Calculated properties

crystal  space group  method  result  experimental value
α-GaO(OH)  Pnma  r2SCAN+rVV10  theoretical density 5.26 g/cm^3; formation energy with respect to competing phases -19 meV atom⁻¹; cohesive energy of the solid 4.55 eV atom⁻¹  density 5.23 g/cm³ (orthorhombic, 298 K)
Zn4BeS5  I-4m2  DFT (r2SCAN)  theoretical density 3.87 g/cm^3; formation energy with respect to competing phases 22 meV atom⁻¹; cohesive energy of the solid 3.45 eV atom⁻¹  -
pyrochlore Y2Ti2O7  -  DFT (r2SCAN)  theoretical density 4.98 g/cm^3; formation energy with respect to competing phases 9 meV atom⁻¹; cohesive energy of the solid 7.05 eV atom⁻¹  density 5.03 g/cm³ (pyrochlore, directly measured density)
CrSi2-type TaGe2  -  r2SCAN+rVV10  theoretical density 11.36 g/cm^3; formation energy with respect to competing phases -4 meV atom⁻¹; cohesive energy of the solid 5.70 eV atom⁻¹; N(EF) 0.39 per eV per atom  density 11.392 g/cm³ (CrSi2 type, X-ray density)
Ni3Si  Pm-3m  DFT (r2SCAN)  theoretical density 8.15 g/cm^3; formation energy with respect to competing phases -19 meV atom⁻¹; cohesive energy of the solid 5.09 eV atom⁻¹; N(EF) 0.51 per eV per atom  density 7.91 g/cm³ (X-ray)
Mn2Fe3Al4  P-3m1  DFT (r2SCAN)  theoretical density 5.44 g/cm^3; formation energy with respect to competing phases 49 meV atom⁻¹; cohesive energy of the solid 4.10 eV atom⁻¹; N(EF) 0.50 per eV per atom  -
NaNb6Te8  P-3  DFT (r2SCAN)  theoretical density 7.18 g/cm^3; formation energy with respect to competing phases 21 meV atom⁻¹; cohesive energy of the solid 4.44 eV atom⁻¹; N(EF) 0.21 per eV per atom  -
FeCo4Ni7  P-1  DFT (r2SCAN)  theoretical density 9.09 g/cm^3; formation energy with respect to competing phases 31 meV atom⁻¹; cohesive energy of the solid 4.71 eV atom⁻¹; N(EF) 0.79 per eV per atom  -
Co3Ir2  C2/m  DFT (r2SCAN)  theoretical density 14.92 g/cm^3; formation energy with respect to competing phases 68 meV atom⁻¹; cohesive energy of the solid 5.62 eV atom⁻¹; N(EF) 1.07 per eV per atom  -
Nb2Mo  I4/mmm  DFT (r2SCAN)  theoretical density 9.10 g/cm^3; formation energy with respect to competing phases -2 meV atom⁻¹; cohesive energy of the solid 6.24 eV atom⁻¹; N(EF) 0.85 per eV per atom  -
Na2Sr6Ni  Fm-3m  DFT (r2SCAN)  theoretical density 2.48 g/cm^3; formation energy with respect to competing phases 31 meV atom⁻¹; cohesive energy of the solid 1.93 eV atom⁻¹; N(EF) 0.67 per eV per atom  -
MoCoP  Pnma  DFT (r2SCAN)  theoretical density 8.61 g/cm^3; formation energy with respect to competing phases -84 meV atom⁻¹; cohesive energy of the solid 5.14 eV atom⁻¹; N(EF) 0.36 per eV per atom  -
ordered ZnTe0.125Se0.875  P-4m2  DFT (r2SCAN)  theoretical density 5.33 g/cm^3; formation energy with respect to competing phases 10 meV atom⁻¹; cohesive energy of the solid 2.79 eV atom⁻¹  -
calcite-type CrBO3  -  DFT (r2SCAN)  theoretical density 4.26 g/cm^3; formation energy with respect to competing phases -35 meV atom⁻¹; cohesive energy of the solid 6.16 eV atom⁻¹  -
Mg2ZnS3  Cmc21  r2SCAN+rVV10  theoretical density 2.71 g/cm^3; formation energy with respect to competing phases 44 meV atom⁻¹; cohesive energy of the solid 3.84 eV atom⁻¹  -
Zr2CuAl5  Pbam  DFT (r2SCAN)  theoretical density 4.77 g/cm^3; formation energy with respect to competing phases 1 meV atom⁻¹; cohesive energy of the solid 4.68 eV atom⁻¹; N(EF) 0.26 per eV per atom  -
alpha-AlAsO4  -  DFT (r2SCAN)  theoretical density 3.34 g/cm^3; formation energy with respect to competing phases -91 meV atom⁻¹; cohesive energy of the solid 5.15 eV atom⁻¹  density 3.36 g/cm³ (trigonal, 293 K, X-ray density)
BaSiS3  P2_1/c  r2SCAN+rVV10  theoretical density 3.38 g/cm^3; formation energy with respect to competing phases 7 meV atom⁻¹; cohesive energy of the solid 4.83 eV atom⁻¹  -
tetragonal spinel MgMn2O4  -  revTPSS  theoretical density 4.30 g/cm^3  -
Hf2TiN2  Immm  DFT (r2SCAN)  theoretical density 11.07 g/cm^3; formation energy with respect to competing phases 120 meV atom⁻¹; cohesive energy of the solid 6.92 eV atom⁻¹; N(EF) 0.51 per eV per atom  -
SrNi2As2  I4/mmm  DFT (PBEsol)  theoretical density 6.88 g/cm^3; formation energy with respect to competing phases -17 meV atom⁻¹; N(EF) 0.51 per eV per atom  -
Ti4N5  I4/m  DFT (r2SCAN)  theoretical density 4.74 g/cm^3; formation energy with respect to competing phases 43 meV atom⁻¹; cohesive energy of the solid 6.47 eV atom⁻¹; N(EF) 0.22 per eV per atom  -
Y4NiGe8  Pmm2  DFT (r2SCAN)  theoretical density 6.28 g/cm^3; formation energy with respect to competing phases 16 meV atom⁻¹; cohesive energy of the solid 4.71 eV atom⁻¹; N(EF) 0.31 per eV per atom  -
cubic double perovskite Ba2YNbO6  -  DFT (r2SCAN)  theoretical density 6.06 g/cm^3; formation energy with respect to competing phases -68 meV atom⁻¹; cohesive energy of the solid 6.56 eV atom⁻¹  density 6.11 g/cm³